Calculated properties

Calculations on a pair made of Cu substituting for Zn and Mg substituting for Zn in wurtzite ZnO (P63mc) (charge +1, spin 1, about C1 symmetry, nucleus: Zn with 4 O at 1.95 to 2.04 Å, 3.29 Å from the atom with the most spin) with PBEsol on HSE06 geometries yield a quadrupole coupling constant of ⁶⁷Zn of 9.19 MHz and a net spin within the atom's Voronoi cell of 0.009 electrons.